[PBEsol + Boltzmann transport with a constant mean free path] Ti3Rh2In3 (P-62m), geometry optimized at the r²SCAN level (remark: the same calculation in r2SCAN missed its lab check; so anisotropic that a polycrystal's value can lie far from the mean): apparent charge-carrier density from the modulus of the mean Hall constant at 295 K = 0.754 ×10²² cm⁻³, 295 K Hall mobility per nm of MFP = 3.24 cm²/(V s)
[r²SCAN] a-In–Ga–Zn–O with cation ratio In:Ga:Zn = 4:2:3, In atom (bonded to 4 O at 1.99 to 2.12 Å), defect-free quenched configuration #3 (remark: such values missed their lab check, which had only other elements; a learned potential made the glass): indium-115 quadrupolar coupling C_Q = -281 MHz, EFG tensor asymmetry = 0.66